Computed values

DD-PBE0 on HSE06 geometries gives the Be_Al–Zr_Al complex in wurtzite AlN [P6₃mc, No. 186] (charge +1, spin 1/2, about C1 symmetry, nucleus: Al with 4 N at 1.87 to 1.90 Å, 1.89 Å from the atom with the most spin, the higher in isotropic coupling's size of 2 such) (remark: the isotropic part lacks core polarization) a ²⁷Al Fermi contact coupling A_iso of -27.6 MHz and an axial part b of the aluminum-27 hyperfine interaction (A∥ = A_iso + 2b) of 1.08 MHz.
HSE06 hybrid DFT gives Mn_Ga in ZnGaInO₄ [P2/m, No. 10] (Ga and Zn ordered in rows, charge -1, spin 5/2, about Cs symmetry, nucleus: Mn with 5 O at 2.06 to 2.27 Å, part of the defect and with the most spin) (remark: transition-metal guests' couplings missed their lab check; the orbital term is left out, and may be large) a manganese-55 hyperfine tensor eigenvalue closest to zero of -147 MHz, a ⁵⁵Mn principal hyperfine coupling constant of intermediate magnitude of -150 MHz, a strongest principal component of the manganese-55 hyperfine interaction of -150 MHz and a core-polarisation part of the ⁵⁵Mn Fermi contact term of -235 MHz.